Compound  System  Functional  Remark  Result
PhSH adsorbed on bare Cu(111)  not dissociated, surface concentration 1.14E14 cm-2  r2SCAN+rVV10  -  shortest S-Cu bond length between adsorbate and surface 2.37 Å; largest S-C bond length change upon adsorption 0.013 Å
H$_2$S adsorbed at the bare (111) facet of Cu$_2$O  not dissociated, surface concentration 0.81E14 cm-2  r2SCAN+rVV10  distant slab atoms move, so it may depend on the cell's size; the surface is metastable, as it has a lower form  shortest S-Cu bond length between adsorbate and surface 2.16 Å; largest S-H bond length change upon adsorption 0.014 Å